We ran BEEF-vdW on the (101) face of CaCo2Sn2 in No. 139 (7.8 Å film) and found that its work function is 4.2 eV. We ran r²SCAN+SOC on the (101) face of Sc2Sb in No. 129 (11.0 Å film) and found that its work function is 2.8 eV. We ran HISS on the (101) face of D1a WNi4 (9.0 Å film) and found that its work function is 4.7 eV. When the (11-20) face of Ti2TaNbC3 in No. 160 (4.6 Å film) is calculated with HSE, the work function is 3.5 eV. When the (101) face of La3Ag2Zn in No. 123 (10.6 Å film) is calculated with r²SCAN, the work function is 3.0 eV. We ran BEEF-vdW on the (010) face of Hf2PtGe2 in No. 12 (8.1 Å film) and found that its work function is 4.6 eV. We ran GGA-PBEsol on the (11-20) face of La3As2S in No. 164 (12.8 Å film) and found that its work function is 2.9 eV. We ran LDA on the (11-20) face of Ti2WMoC4 in No. 160 (4.6 Å film) and found that its work function is 4.4 eV.